TaCo4Al5 (P4/mmm) by HISS => calculated band gap 0.00 eV
EuHg (Pm-3m) by LDA (VWN) => calculated band gap 0.00 eV
cubic Li7Nb (No. 225) by HISS => calculated band gap 0.00 eV
tetragonal Pt5ScAs (No. 123) by HSE06 => calculated band gap 0.00 eV
tetragonal Co3Ru3WTi (No. 115), +1% biaxial strain in the (100) plane by r2SCAN => calculated band gap 0.00 eV
monoclinic Ta3ZrMg5 (No. 5) by HSE06 => calculated band gap 0.00 eV
tetragonal Rb2TeO2F4 (No. 87) by SCAN => calculated band gap 3.88 eV
hexagonal ZnZr2C (No. 194) by LDA => calculated band gap 0.00 eV
tetragonal NbHf4C5 (No. 87) by PBEsol => calculated band gap 0.00 eV
Cd4ZnHgTe6 (P1) by HSE06 => calculated band gap 1.29 eV
triclinic C12H24N2S2 (No. 2), at 1.5 GPa by HISS => calculated band gap 3.29 eV
SiCl2F3I (Cmce), at 0.5 GPa by N12 => calculated band gap 2.23 eV
trigonal TiZrHfSe6 (No. 149) by HSE06+D3 => calculated band gap 0.69 eV
orthorhombic LiGeNO (No. 59) by HSE06 => calculated band gap 3.35 eV
CaMn2N3 (Cmcm) by PBEsol => calculated band gap 0.00 eV
SnHgZn2Te2Se2 (P1) by DD-RSH-CAM => calculated band gap 1.26 eV